Simulation summary

r²SCAN predicts that ZnPt(CN)4 in P42/mcm has a distance to the next valence band of 0.00 eV. r²SCAN gives Sn6CoSc2 in No. 65 an interband ε2 (3 eV) of 20 and an interband ε2 (5 eV) of 9.8. r²SCAN+rVV10 predicts that K2PuZrTe4 in P2/m has a magnetic moment of 0.00 μB/atom. r²SCAN predicts that Ga3O3N in No. 6 has a volume of 12.8 Å³/atom. r²SCAN predicts that Zn6Cu5Ni in No. 71 has a volume of 12.3 Å³/atom. r²SCAN gives Zn3PdMg4 in No. 123 a formation energy of -0.25 eV/atom. r²SCAN with spin–orbit coupling gives PtNi2Co in No. 123 a magnetic anisotropy constant of -3.18 MJ/m³, a magnetic anisotropy energy of -0.32 meV per magnetic atom and a spin magnetisation of 0.98 T. r²SCAN+rVV10 shifted to the HSE06 gap gives Ba6N3Br2Cl in No. 164 a refractive index at long wavelengths of 2.19, an electronic permittivity of 4.81, a refractive index at 589 nm of 2.37, a birefringence at long wavelengths of 0.011, a birefringence at 589 nm of 0.000 and an onset of direct absorption at 1 per μm of 2.39 eV. r²SCAN+rVV10 gives Ag3RbCs2Sb2 in No. 166 a nearest neighbours (Ag–Sb) of 2.70 Å, a nearest neighbours (Cs–Sb) of 3.74 Å and a nearest neighbours (Cs–Rb) of 4.22 Å. r²SCAN gives Fe2CeGe2 in No. 139 an elastic constant (C11) of 166 GPa, an elastic constant (C12) of 82.2 GPa, an elastic constant (C13) of 66.2 GPa, an elastic constant (C33) of 176 GPa, an elastic constant (C44) of 50.1 GPa and an elastic constant (C66) of 81.5 GPa. r²SCAN gives CuSc2Sb in No. 38 an electrons per atom (filled shells, Sb 5p) of 4.1 and a band centre from the Fermi level (filled shells, Sb 5p) of -3.50 eV. r²SCAN+U+rVV10 predicts that V6MgO5F19 in No. 1 has a log moment slope with log volume of 0.09 and a hydrostatic bulk modulus of 30.0 GPa. r²SCAN+rVV10 predicts that C8H6Br2Cl2CuN4 in No. 14 has a distance to the next valence band of its spin of 0.00 eV. r²SCAN predicts that Zn6AuRhBa2 in No. 225 has a reflectance (450 nm) of 57 %, a reflectance (550 nm) of 45 %, a reflectance (633 nm) of 43 % and a reflectance (650 nm) of 42 %. r²SCAN gives Al4Ni5V in No. 123 a states at the Fermi level of 0.53 per eV per atom. r²SCAN gives Y2TbSmN4 in No. 10 a hole mass (along b) of 0.48 m_e, a hole mass (at 7° from [101]) of 0.51 m_e and a hole mass (at 7° from [10−1]) of 0.52 m_e.